DFT results

Q: What does PBE0 give for Cr1 F4 Ge1 [C2/c, #15] (remark: not the ground state)?
A: The max. atomic spin moment ms is 3.298 μ_B.

Q: What does LDA give for rock-salt HfC?
A: The calculated bandgap is 0.00 eV.

Task: estimate the PBEsol result for Au1 Cu2 In1 [P4/mmm, #123].
Answer: enthalpy of formation -0.08 eV/atom

Task: estimate the LDA result for Cr1 Ge1 O3 [Pmma, #51] (spins alternating (100) planes).
Answer: calculated bandgap 0.00 eV